Hg2CdZnSe4 (I-4), temperature: 300
functional: r2SCAN+rVV10
phonon thermal conductivity along the c axis at 300 K from r2SCAN Boltzmann transport calculations: 0.56 W m-1 K-1

Mg2AlF7 (C2/m), temperature: 300, grain: 20
functional: r²SCAN
phonon thermal conductivity along the c axis at 300 K from r2SCAN Boltzmann transport calculations: 7.11 W m-1 K-1

Cs4TlPb2BiO6 (P21), temperature: 300
functional: r²SCAN
phonon thermal conductivity along the c axis at 300 K from r2SCAN Boltzmann transport calculations: 0.53 W m-1 K-1

CsAgIn2Te4 (C2/c, #15), temperature: 300
functional: r²SCAN
phonon thermal conductivity along the c axis at 300 K from r2SCAN Boltzmann transport calculations: 0.22 W m-1 K-1